Simulation summary

[r2SCAN] Ag2As2S3Te2Se (Cm, no. 8) (remark: doubtful: it includes the strain energy of another functional's geometry): mixing energy relative to Ag2As2S3Te3 and Ag2As2S3Se3 in the Cm structure = 5.606 meV/atom